Calculated properties

[r2SCAN+rVV10] ZnGaZrN3 [R3m]: volumetric mass density = 6.23 g cm⁻³, E_hull (compound itself excluded from the hull) = 16 meV/atom, cohesive energy per atom = 5.19 eV/atom
[DFT-r2SCAN] BaMgSiO4 [P6_3]: volumetric mass density = 3.98 g cm⁻³, cohesive energy per atom = 5.98 eV/atom
[r2SCAN+rVV10] Ni3C14Te6 [P-3]: volumetric mass density = 5.06 g cm⁻³, E_hull (compound itself excluded from the hull) = 38 meV/atom, cohesive energy per atom = 6.04 eV/atom, total DOS at the Fermi energy = 0.21 per eV per atom
[r2SCAN+rVV10] K3GdF6 [P2_1/m]: volumetric mass density = 4.08 g cm⁻³, E_hull (compound itself excluded from the hull) = 50 meV/atom, cohesive energy per atom = 4.79 eV/atom